Q: What does r²SCAN on r²SCAN+rVV10 geometries give for an O atom (in C5H7O2; bonded to C, and to Zr of the surface) of reacted acetylacetone (enol) (split into C5H7O2 (on Zr) and H (on O)) on hydroxylated (001) surface of monoclinic ZrO2 with 7.5 bridging OH groups per nm² (coverage 0.93 per nm²) (remark: other products may be lower)?
A: The atoms-in-molecules (AIM) charge on O in the ground state is -1.26 e, the net Bader charge of the core-ionized oxygen atom, core-hole charge included is -0.75 e and the Bader electrons gained by the adsorbate upon core-hole creation (overestimates the charge transfer) is 0.17.